Calculated properties

Q: What does r²SCAN give for substitutional Ge on the In site in Sc₃InS (R3̄m) (1 in every 7 substituted)?
A: The ΔE_sub is 0.50 eV.

Q: What does MACE-MPA-0 (machine-learned potential) give for substitutional Sn on the As site in cesium arsenide (P6₃cm) (1 in every 6 substituted)?
A: The ΔE_sub is 1.00 eV.